According to DD-PBE0 on HSE06 geometries, a defect pair of Lu replacing Hf and Sn replacing Hf (Lu(Hf)–Sn(Hf)) in monoclinic HfO2 (charge 0, spin 1/2, about C1 symmetry, nucleus: O with 3 Hf at 2.05 to 2.13 Å, 2.76 Å from the atom with the most spin) (remark: the sign means little, as η is near 1) has a ¹⁷O NQCC of -0.62 MHz.